Simulation summary

According to rev-vdW-DF2, an ordered monolayer of the thiol C11H24S (R-SH → RS* + ½ H2, R = undecyl) on unmodified cobalt (0001) (coverage 4.76 molecules nm⁻², 1 per surface cell) (remark: not checked against measurements; uncertain by about 0.2 μB) has a m_spin(coated FM slab) − m_spin(uncoated FM slab) of -0.7 μB per molecule.